r²SCAN run on LiPdAs [P63/mmc] finished: volume = 15.2 Å^3/atom
r²SCAN run on Mo2P [P-62m] finished: volume = 14.2 Å^3/atom